Calculated properties

We ran r2SCAN+SOC on AsCl$_{6}$MgRb in P312, No. 149 and found that its heat of formation is -1.57 eV atom⁻¹. When Ag2Zn in I4/mmm (+2.4% biaxial strain in the (100) plane) is calculated with r²SCAN, the average volume per atom is 16.3 Å3/atom. We ran r²SCAN on AuPd in Pmmn (remark: doubtful: the average over energy may be far from the value at the Fermi level itself, and can even change the other way) and found that its electronic density of states near the Fermi level (within about 0.2 eV) is 0.845 states/eV per atom and its Fermi velocity averaged over the Fermi surface is 3.466 10⁵ m/s. When Ge$_{2}$IrLaPd in I$\bar{4}$m2, No. 119 (lattice parameters set to LaCoIrGe$_{2}$ values) is calculated with N12, the calculated band gap is 0.00 eV.